Calculated properties

crystal, symmetry, system, method, remark, result
monoclinic hafnium oxide, -, "Mn on the Hf site (MnHf), charge -2, 5 unpaired electrons, no free-carrier scattering, 1e20 defects/cm³", HSE06 (partly with r2SCAN force constants) + T-matrix and Boltzmann transport, the same calculation in r2SCAN missed its lab check on dopants that give free carriers; the defect's scattering is probably a little low; leaves out scattering by the defect's spin or reorientation; the host's anharmonic force constants fit less well than usual, average phonon-defect scattering rate at 1.5 THz due to force-constant changes only 3.6 ns⁻¹; average phonon-defect scattering rate at 2 THz due to force-constant changes only 22 ns⁻¹; average phonon-defect scattering rate at 3 THz due to force-constant changes only 81 ns⁻¹; average phonon-defect scattering rate at 4 THz due to force-constant changes only 60 ns⁻¹; average phonon-defect scattering rate at 6 THz due to force-constant changes only 83 ns⁻¹; average phonon-defect scattering rate at 8 THz due to force-constant changes only 86 ns⁻¹
oxygen interstitial near the heterointerface of an amorphous Al2O3 film on amorphous SiO2, -, "2.7 Å into the amorphous Al2O3 from interface 1, bonded to 1 Al + 1 Si at charge 0, bonded to 3 Al at charge -2", HSE06, one site in one model; its depth differs with its charge, "total spin magnetisation in charge state -1 1 μ_B; nearest-neighbor distance of the O atom, to Si, charge state -1 1.593 Å; atomic charge of O in the intrinsic atomic orbital basis, charge state -1 -0.85 e; largest Hirshfeld-projected spin on any one atom, an O atom, charge state -1 0.69 μ_B"
α-cristobalite SiO2(101) surface with 4.9 single silanol groups per nm², -, "band of the Si-O stretch of OH bonded to Hf and Si (one mode per cell) at the reacting site after the step Hf-O-H* + TiCl4 → Hf-O-TiCl3* + HCl (earlier: HfCl4 binds at O-H and loses Cl as HCl, then H2O replaces the grafted group's Cl with OH, releasing HCl (three times)), 1.6 nm² cell", PBEsol, the product may have lower forms, avg. bond length (stretching bonds) 1.695 Å
N2O on PF3-precovered Ru(0001) (2.9 PF3/nm²), -, 1.02 nm² cell, rev-vdW-DF2, this method missed its lab check on clean surfaces, adsorption energy ΔE_ads (exothermic negative) -1.19 eV
OH-terminated AlN(0001) with H2O replacing OH on one in four of the top Al atoms, -, "Hf atom (bonded to 4 N, and to O of the surface) of intact adsorbed Hf(NMe2)4, coverage 1.00 per nm²", r2SCAN on r2SCAN+rVV10 geometries, "the slab has an unscreened polarization field; the surface is metastable, as it has a lower form; at best metastable, as a reacted form is lower", "ground-state Bader charge of Hf 2.39 e; Bader atomic charge q(Hf) in the core-hole final state, hole charge counted 2.38 e; screening electrons gained by the adsorbate with the core hole (Bader count, which overstates charge transfer) 0.15"
H-terminated Si0.5Ge0.5(100)-(2×1) with one H per dimer atom, -, "etch step (*Si)SiH3 + *Ge-H → *Si-*Ge + SiH4(g) (SiH4 leaving, with a neighbour's H; once the site has reacted with 2 H2), at the Si that starts bonded to H at 1.48, H at 1.49, H at 1.49 and Si at 2.35 Å, whose 2.35 Å bond breaks, 1.22 nm² cell", r2SCAN+rVV10, "its k-points omit Γ, so the gap may be too wide; one random arrangement of the alloy", "energy of the highest occupied state of the initial slab, referenced to vacuum -5.10 eV; vacuum-aligned LUMO level of the starting slab -3.30 eV"
ZrC, Fm-3m, "dissolved Nb, rich limits set by the pure elements or spontaneous vacancies, ignoring other compounds", r²SCAN, not checked against measurements, "activation energy for interstitial diffusion at equilibrium under Zr-rich conditions, referenced to the most stable site 10.30 eV; activation energy for interstitial diffusion at equilibrium under C-rich conditions, referenced to the most stable site 11.45 eV"
reaction AlI3* → AlI2* + I* on Al-terminated θ-CuAl2(001) precovered with 2.2 Me-amd per nm², -, "1.83 nm² cell, Me-amd: N,N'-dimethylacetamidinate", optB88-vdW//rev-vdW-DF2, "the same calculation in rev-vdW-DF2 missed its lab check on clean surfaces' barriers; the layer rearranges into a higher form than its reference, and a lower one may exist; the layer has a lower arrangement that the search missed", forward activation barrier from the adsorbed reactant 0.45 eV